intermetallic LaYInGa (F-43m, #216), (110) facet, 5.3 Å film by optB88-vdW => N(E) within ~0.2 eV of E_F 1.143 states/eV per atom